Calculated properties

According to r²SCAN+D4, tetragonal CaMg2Cu4 (space group I4/mmm) has a theoretical energy gap of 0.0 eV. At the HSE level, Mn5Hg2S6Se (space group Imm2) (remark: not the ground state) shows a theoretical energy gap of 1.1 eV. According to HSE, PdNi2Ge4 (space group R-3m) (+4.5% biaxial strain in the (0001) plane) has a theoretical energy gap of 0.0 eV. According to N12, monoclinic Pb2Zn2SeSTe2 (space group Pm) (on the lattice of Pb2Sn2SeSTe2) (remark: doubtful: a control may not isolate what it is meant to, or may not be quite as described) has a theoretical energy gap of 0.5 eV. According to LDA, orthorhombic Cu3Zn (space group Pmm2) has a theoretical energy gap of 0.0 eV. At the HSE level, monoclinic Nb5Ga (space group P2/m) (-1.5% uniaxial strain along [100]) shows a theoretical energy gap of 0.0 eV. According to GGA-PBEsol, tetragonal BaCaAg2Te2F2 (space group P4mm) (at 2 GPa) has a theoretical energy gap of 1.4 eV. According to WC, cubic Ba2AlTaO6 (space group Fm-3m) (at 5 GPa) has a theoretical energy gap of 3.6 eV. According to BEEF-vdW, Ca3GeO5 (space group P-43m) has a theoretical energy gap of 2.6 eV. According to HSEsol, tetragonal CaRhNiSi2 (space group I-4m2) has a theoretical energy gap of 0.0 eV. According to PBE0, monoclinic InGa3P3Sb (space group Pm) has a theoretical energy gap of 1.3 eV. At the PBE0 level, beta-SeO2 (space group Pmc21) (+1.6% biaxial strain in the (001) plane, other dimensions held) shows a theoretical energy gap of 5.7 eV. At the AM05 level, orthorhombic Cs2AuAs (space group Cmcm) (+1.5% biaxial strain in the (001) plane) shows a theoretical energy gap of 0.9 eV. According to B3LYP+SOC, tetragonal MgHgTe2 (space group P-4m2) (-0.5% biaxial strain in the (001) plane) has a theoretical energy gap of 1.2 eV. At the HISS level, trigonal Cd5SnS4Se2 (space group P-3m1) (on the lattice of Pb5SnS4Se2) shows a theoretical energy gap of 0.9 eV. At the HSE level, orthorhombic MnCo (space group Pmma) (at 8 GPa) shows a theoretical energy gap of 0.0 eV.